Simulation summary

- InGaZnO4 in a low-density amorphous state at 5.24 g/cm³, Zn atom (bonded to 3 O; 3.28 Å from the defect) at an O vacancy holding one H (charge -1; as H on metal; the missing O was bonded to 2 Ga and 1 Zn; nearest metals Ga at 2.0 Å, Ga at 2.2 Å, In at 2.6 Å, Zn at 2.6 Å and Ga at 3.3 Å): r²SCAN (remark: such values missed their lab check; a learned potential made the glass; it may ionize in a larger cell; metals trap two of the electrons, and in HSE06 such forms are almost never as stable as charge +1) zinc-67 quadrupolar coupling C_Q 50.9 MHz, quadrupolar asymmetry parameter ηQ 0.44